[r2SCAN+rVV10] W2TeSe3 (P3m1): cell volume per atom = 21.8 Å³/atom
[r2SCAN meta-GGA] Co2SiO4 (Imma), (110) surface: surface formation energy = 1.28 J/m^2
[r2SCAN+rVV10] Tl3S2(20-1) slab (Pm): surface formation energy = 0.33 J/m^2
[HSE06 hybrid DFT] CaWO4 (I41/a): computed smallest direct gap = 5.71 eV, computed electronic band gap E_g with SOC included = 5.67 eV